Simulation summary

formula & symmetry & system & functional & result \\
\hline
O$_{5}$V$_{2}$ & P4/n & neutral O vacancy & r2SCAN+U & total magnetic moment difference (cell with one vacancy minus perfect cell) 2 μ_B \\
BeRu$_{7}$Ti$_{6}$ & R-3 & (10-10) surface plane & r2SCAN & surface energy γ 2.9 J m⁻² \\
Ir$_{2}$Mn$_{3}$Sb$_{3}$ & Imm2 & double counting: fixed, kelvin: 600 & r2SCAN+DMFT at 600 K with a fixed double counting, paramagnetic & gap in the paramagnetic DMFT spectral function 0.0 eV; largest long-lived local moment along one axis in paramagnetic DMFT 3.82 μ_B; largest DMFT instantaneous local moment m$_{inst}$ along the spin quantisation axis 3.93 μ_B \\
AlAs$_{4}$Ga$_{2}$Tl & I-4 & (001) surface plane & r2SCAN & surface energy γ 0.7 J m⁻² \\
Au$_{3}$RbSr & Cmcm & (010) surface plane & r2SCAN & electron work function 1.5 eV \\
Al$_{3}$InP$_{4}$ & P6$_{3}$mc & - & r2SCAN & density 3.06 g/cm3; E$_{hull}$ (compound itself excluded from the hull) 11 meV atom⁻¹; E$_{coh}$ 3.99 eV per atom \\
CaAl3 & P63/mmc & (10-12) surface & r2SCAN & electron work function 3.3 eV \\
As$_{6}$CrGdIn$_{16}$Se$_{36}$ & P1 & - & r2SCAN+rVV10 & G-modulus 12 GPa; E-modulus 31 GPa \\
CoPt$_{2}$V & I4/mmm & - & r2SCAN & volume 14 Å³ per atom \\
Mg$_{3}$N$_{7}$Ta$_{3}$ & R3 & - & HSE06 & computed energy band gap 2.7 eV \\
Cm$_{3}$TaO$_{7}$ & Cmcm & - & r2SCAN+rVV10, without spin-orbit coupling, averaged at 300 K, over all directions & mean hole effective mass m$_{h}$* 22.45 mₑ \\
La$_{3}$PbS$_{8}$Sb$_{4}$Se$_{4}$ & P1 & - & r2SCAN+rVV10 & density 5.45 g/cm3; E$_{hull}$ (compound itself excluded from the hull) 73 meV atom⁻¹; DOS at the Fermi level 0.32 per eV per atom \\
CaGeNaNd$_{3}$S$_{4}$ & Cm & - & r2SCAN & K$_{0}$ 61 GPa \\
AgCl$_{3}$GaH$_{2}$Si$_{3}$ & C2/m & - & a search for surface states (r2SCAN) & computed energy depth to which empty surface states extend into the bandgap 0.00 eV; computed extent of occupied surface states into the band gap 0.00 eV; computed portion of the bandgap spanned by surface states 0.00 eV \\
Be(HCO$_{3}$)$_{2}$ & C2/c & - & r2SCAN+rVV10 & density 2.19 g/cm3; E$_{hull}$ (compound itself excluded from the hull) 16 meV atom⁻¹; E$_{coh}$ 5.31 eV per atom \\
AlPt$_{8}$ & Cmmm & - & r2SCAN & net magnetic moment μ 0.0 Bohr magnetons per atom \\